According to rev-vdW-DF2, the band of the rock of CH3 bonded to C (mixed with the skeletal bend at Al bonded to C and three O; the 4th highest in wavenumber of 4 such; one mode per cell) at the reacting site before the step O-AlMe(OiPr)* + H2O → O-Al(OH)(OiPr)* + CH4 (earlier: AlMe2(OiPr) monomer binds at O-H and loses Me as CH4) on amorphous InGaZnO4 surface with 6.9 OH groups per nm² (1.2 nm² cell) (remark: not checked against measurements; one small patch, and a learned potential made the glass) has an IIR per cell (E ⊥ surface) of 1.6 km/mol.

According to dielectric-dependent range-separated hybrid r²SCAN, Te adsorbed on free-standing single-layer 2H-WSe2 (remark: such values missed their lab check) has a transition level ε(0/1-) measured from the VBM of 2.34 eV, a transition level ε(0/1-) measured down from the CBM of 0.23 eV and a charge-state transition energy E(0/-1) on the absolute vacuum scale of -3.42 eV.

At the r²SCAN+rVV10 on rescaled r²SCAN geometries level, the C_i defect in Zr (zirconium) (space group #194) (most stable site, C next to 6 Zr, C taken from diamond) (remark: the same calculation in r2SCAN missed its lab check on heats of solution) shows an E_sol (no ZPE) of -1.96 eV.

At the ωB97M-V/C-PCM//B3LYP-D4 level, the aqueous cleavage of the In-O bond of In(OH)2(H2O)-OGa(OH)2(H2O) (a cluster model of an oxide of In, Ga, Zn or Sn, such as IGZO or ITO) by H2O2 (keeping its O-O bond) (3 further explicit waters, etchant at 1 mol/L, a path on which the metal first binds the new group) (remark: this method missed its lab check; the metal has fewer neighbors than in many solids, so may react far more easily than its film; the metal may hold too few waters; ωB97M-V's barriers on metals are below measured ones; forms with a further bridge, which can be much lower, were left out) shows a ΔG‡ at 25 °C (maximum rise in G from the reactants or any prior minimum) of 37.8 kJ mol⁻¹ and a log10 of the per-bond transition state theory rate in s⁻¹ at 25 °C in 1 M etchant of 6.2.

At the r2SCAN meta-GGA level, an O atom (bonded to 2 In and 1 Ga; 1.97 Å from the defect) at interstitial H (charge +1; as a hydroxyl; nearest metals In at 2.4 Å, In at 2.4 Å, Ga at 2.4 Å, Zn at 2.6 Å and Zn at 3.2 Å) in amorphous In-Ga-Zn oxide (In:Ga:Zn = 3:1:2) (remark: not checked against measurements; a learned potential made the glass; without the cell's charged background, about 0.2 eV higher per unit of positive charge; with the core hole its sign may differ) shows an initial-state O 1s binding energy relative to the average for oxygen in the defect-free film of -0.33 eV and an initial-state oxygen 1s core-electron binding energy minus that of the same atom without the defect of 0.34 eV.

At the r2SCAN meta-GGA level, Si3Ge:Ga (P-4m2, [Ga] = 2.5×10²⁰ cm⁻³, 0.694% of Si sites) (ordered alloy, periodic array of neutral dopants, site beside 2 Si and 2 Ge, at the undoped r2SCAN lattice, a competing form, moved to the site beside 4 Si, site symmetry -42m) (remark: not checked against measurements) shows a ΔE vs. the preferred mm2-site-symmetry configuration of 0.12 eV, a mean radius R1 of the first coordination shell of Ga of 2.383 Å and a Ga off-centering distance of 0.00 Å.

At the PBE0-D3(BJ)/SMD//B3LYP-D4 level, the Si-N bond-breaking reaction in wet etching of silicon nitride (modeled as a Si(NH2)F2-NHSiH3 cluster) by aqueous OH⁻ with N(CH3)4⁺ (3 further explicit waters, etchant at 1 mol/L, its parts already together, associative path) (remark: this method missed its lab check; the change with temperature is unreliable; ωB97M-V's Si-N barriers are far below those from measured etch rates) shows a log10 k (Eyring, per bond, k in s⁻¹, 80 °C, 1 M preassociated etchant) of 5.3.

At the ωB97X-D3(BJ) level, the product complex of the gas-phase ligand exchange TaH(CH3)2Cl2 + BH3 → TaH2(CH3)Cl2 + BH2CH3 (singlet) shows a r(Ta–C) of the scissile bond of 3.81 Å, a MBO of the Ta–C bond that breaks in the reaction of 0.00, a r(B–H) of the scissile bond of 1.29 Å, a MBO of the B–H bond that breaks in the reaction of 0.54, a distance between the Ta and H atoms that become bonded in the reaction of 1.95 Å and a Mayer bond order of the new Ta–H bond made by the reaction of 0.40.

According to harmonic transition-state theory on optB88-vdW//rev-vdW-DF2, the reaction Ir(MeCp)(cod)* → Ir(MeCp)* + cod* on Ir(111) precovered with 7.4 O per nm² (1.61 nm² cell, cod: 1,5-cyclooctadiene) (remark: the same calculation in rev-vdW-DF2 missed its lab check on clean surfaces' barriers; DFT didn't follow the whole path; may be too fast, as any rise to the separated fragments isn't counted) has a log10 of the reactive uptake coefficient at 300 °C, excluding site blocking by the layer of -6.0.

At the r²SCAN ΔSCF on HSE06 geometries level, an O atom (bonded to 3 Hf at 2.00 to 2.29 Å; 2.4 Å from the defect's centre; 1.7 Å into the amorphous HfO2 from the interface) at interstitial H (charge -1; 0.4 Å into the amorphous SiO2 from the interface) in a stack of amorphous HfO2 on amorphous SiO2 (remark: atoms' shifts narrowly missed their lab check; one small model of the interface; includes a wider rearrangement of the stack; not converged with the cell's size) shows a ΔBE (O 1s, same atom, with defect minus without) of -1.56 eV.

At the r²SCAN+rVV10 with HSE06 band edges level, the Si_i defect in Bi3SbTe6 (space group #166) (an ordered alloy) (remark: a lower state may be missing; spin-orbit coupling matters here, and is left out; this method missed its lab check) shows a transition level ε(4+/2+) measured from the VBM of 0.32 eV and a transition level ε(4+/2+) measured down from the CBM of 0.37 eV.

According to r2SCAN meta-GGA, Y_Hf–Si_Hf in ferroelectric orthorhombic hafnia (charge -1, C1 symmetry, local vibrational mode: the 3rd highest of 3, mainly a stretch of O-Si) (remark: may lie within the host's longitudinal optical band) has a squared amplitude of the normalized mass-weighted eigenvector on a nearby O atom (larger value of 2 such atoms) of 0.28, a mode kinetic energy fraction on O at 1.68 Å from the defect Si atom (higher value of 2 such neighbors) of 0.23, a fraction of the mode's kinetic energy localized on the defect's Si atom of 0.12, a fractional contribution of a nearby oxygen atom to the kinetic energy of the mode (lesser of 2 such contributions) of 0.08, a KE(O)/KE(mode) for O at 1.68 Å from defect Si (lower ratio of 2 such atoms) of 0.07 and a fractional contribution to the kinetic energy of the mode from one oxygen atom located 1.71 Å from the defect silicon of 0.02.

At the RPBE//r²SCAN+rVV10 level, the reaction O-ZnCl* + H2O → O-Zn(OH)* + HCl (co-reactant's ligand exchange; following O-H* + ZnCl2 → O-ZnCl* + HCl; the grafted Zn is bonded to one O and one OH of the surface) on low-cristobalite SiO2(101) carrying 4.9 single (Q³) SiOH groups per 100 Å² (1.63 nm² cell) (remark: not checked against measurements) shows an adsorption energy E_ads of the reactant (negative = exothermic) of -0.57 eV, a ΔE_rxn (separated reactants → separated products) of 0.86 eV, a reaction energy at the best site found, after byproduct desorption and relative to the separated reactants of 0.72 eV, an energy of the adsorbed products relative to the separated reactants, prior to desorption of 0.78 eV and an energy cost of releasing the product molecule from the surface into the gas phase of 0.08 eV.

At the HSE06 on r²SCAN geometries level, an In atom (bonded to 6 O; 4.00 Å from the defect) at interstitial H (charge +1; as a hydroxyl; nearest metals In at 2.6 Å, In at 2.6 Å, In at 2.8 Å, Ga at 2.8 Å and Ga at 3.0 Å) in indium gallium oxide (amorphous, 2 In per 1 Ga) (remark: such values missed their lab check, which had only other elements; a learned potential made the glass) shows a ¹¹⁵In C_Q of 165 MHz.

At the rev-vdW-DF2//r²SCAN+rVV10 level, the removal of one surface atom as NH3(g) on initially bare GaN(10-10), after adsorbing 18.3 H per nm² (0.99 nm² cell) (remark: not checked against measurements; a rebuilt layer, which a real surface needn't reach; an upper bound) shows a minimum removal energy over the sites sampled, any ligands coming from the surface of 2.02 eV.

According to r²SCAN with a full core hole, a random O atom in indium gallium oxide (amorphous, 1 In per 2 Ga) (defect-free) (remark: such values missed their lab check; a learned potential made the glass) has a 1-standard-deviation spread in the center of gravity of the O K-edge absorption spectrum over 64 sites of 0.32 eV, an E_centroid (O K-edge XAS, 528–548 eV, 1 eV broadening, calibrated to expt. ZnO peak, avg. of the 12 sites bonded to 3 Ga) of 538.91 eV, a centre of gravity of the oxygen K-edge absorption spectrum in the range 528–548 eV (broadened by 1 eV, calibrated to the experimental ZnO peak), mean for the 16 sites with 2 In and 1 Ga nearest neighbours of 538.47 eV, a centre of gravity of the oxygen K-edge absorption spectrum in the range 528–548 eV (broadened by 1 eV, calibrated to the experimental ZnO peak), mean for the 8 sites with 2 In and 2 Ga nearest neighbours of 538.54 eV, a centre of gravity of the oxygen K-edge absorption spectrum in the range 528–548 eV (broadened by 1 eV, calibrated to the experimental ZnO peak), mean for the 4 sites with 3 In and 1 Ga nearest neighbours of 538.57 eV and a centre of gravity of the oxygen K-edge absorption spectrum in the range 528–548 eV (broadened by 1 eV, calibrated to the experimental ZnO peak), mean for the 21 sites with 1 In and 2 Ga nearest neighbours of 538.77 eV.